{"formula": "NbNiCo4", "sg": "F-43m", "xc": "WC", "net magnetic moment μ [μB per atom]": 0.62}
{"formula": "LaMn2AlGaC", "sg": "P4mm", "xc": "SCAN+rVV10", "net magnetic moment μ [μB per atom]": 0.87}
{"formula": "MnCo3B2", "sg": "Fmm2", "xc": "r²SCAN+rVV10", "net magnetic moment μ [μB per atom]": 1.09}
{"formula": "MgMnCu4Si2S8", "sg": "Pm", "xc": "mBJ", "net magnetic moment μ [μB per atom]": 0.31}